Simulation summary

formula	symmetry	system	theory	remark	apparent activation energy for diffusion parallel to c by the Ir vacancy mechanism at 300 °C, formation and migration energies combined [eV]	apparent activation energy for diffusion parallel to c by the Si vacancy mechanism at 300 °C, formation and migration energies combined [eV]	Q_eff ∥ c (300 °C, Ir antisite-vacancy pair, formation + migration) [eV]	Q_eff ∥ c (300 °C, Si antisite-vacancy pair, formation + migration) [eV]	effective activation energy for divacancy-mediated diffusion along the c axis at 300 °C (formation + migration) [eV]	E_a,eff for Ir_i-mediated diffusion along [001] at 300 °C (formation + migration) [eV]
IrSi	Pnma	0.2 at.% excess Ir	PBEsol + dilute-defect thermodynamics	the same calculation in r2SCAN missed its lab check on diffusion in compounds; the perfect crystal would probably distort at 0 K; a lower path may exist; the crystal distorts easily, so it may depend on the cell; may not be converged with the cell's size	5.77	2.69	2.27	10.75	5.17	3.08